At the r2SCAN level, polar orthorhombic (Pca21) Hf0.5Zr0.5O2 with Ge on 6.25% of the cation sites (clamped to the polar phase's (001) plane at 0% biaxial strain, in its own lowest orientation, one quasi-random Hf15Zr15Ge2O64 cell) (remark: not checked against measurements) shows a total energy relative to the ferroelectric orthorhombic (Pca2_1) film of 0.0 meV per formula unit.
According to PBEsol, Hf0.5Zr0.5O2 (polar orthorhombic Pca2₁) doped with Ca on 3.12% of the cation sublattice and charge-balanced by vacancies on 1.56% of O sites (Zr16Hf15CaO63 SQS supercell, one configuration, matched to the polar phase's (111) plane at -3% biaxial strain, own lowest-energy orientation) (remark: not checked against measurements) has a total energy relative to the ferroelectric orthorhombic (Pca2_1) film of -0.4 meV per formula unit.
According to LDA, tetragonal (P42/nmc) Hf0.5Zr0.5O2 with Y on 6.25% of the cation sites and compensating vacancies on 1.56% of the O sites (clamped to the polar phase's (111) plane at -3% biaxial strain, in its own lowest orientation, one quasi-random Hf15Zr15Y2O63 cell) (remark: the same calculation in r2SCAN+rVV10 missed its lab check; the tetragonal cell is distorted, and is tetragonal only on average) has a total energy relative to the ferroelectric orthorhombic (Pca2_1) film of -45.2 meV per formula unit.
According to HSE06 on r²SCAN+rVV10 geometries, silicon-doped HfO2, antipolar orthorhombic phase (Pbca), dopant concentration 6.25% of cation sites (Hf30Si2O64 SQS supercell, one configuration, matched to the polar phase's (111) plane at +2% biaxial strain, own lowest-energy orientation) (remark: not checked against measurements; the polar phase is strongly distorted) has a total energy relative to the ferroelectric orthorhombic (Pca2_1) film of 47.0 meV per formula unit.